Er1 Fe9 Lu2 [R-3m] by r2SCAN => mean energy of a set of vacancies 2.14 eV
B2 Hf1 O6 Sr1 [R-3] by r2SCAN => static permittivity that screens a point charge 10.8
LaCu2Al5 [Immm] by r2SCAN => magnetic moment 0.00 μB per atom
SrIrGa3 [I4mm] by r2SCAN => bulk modulus 76 GPa
Cu6 Mo1 O8 [Pm-3] by r2SCAN => density 6.27 g/cm³, energy above competing phases 141 meV/atom, cohesive energy 4.38 eV/atom
calcite-type GaBO3 [R-3c], (10-14) surface by r2SCAN => adsorption energy of whole H2 in r2SCAN -0.12 eV
Fe14 Ge1 Zn1 [Cmmm] by r2SCAN => bulk modulus 163 GPa
Cu2 Mg1 S1 Se3 Si1 [Pmn2_1] by r²SCAN+rVV10 => formation energy -0.68 eV per atom